First-principles data

exit-channel complex of the protolysis RuClF4(g) + HCl(g) → RuCl2F3(g) + HF(g), S = 3/2 / ωB97X-D3(BJ) / Ru–F distance (bond broken in the reaction): 2.29 Å / ruthenium-fluorine bond order from Mayer analysis for the bond that the reaction breaks: 0.26 / H–Cl distance (bond broken in the reaction): 3.95 Å / hydrogen-chlorine bond order from Mayer analysis for the bond that the reaction breaks: 0.00 / separation of the ruthenium and chlorine atoms between which the reaction forms a bond: 2.20 Å / bond order (Mayer) of the Ru–Cl bond formed on going from reactants to products: 1.16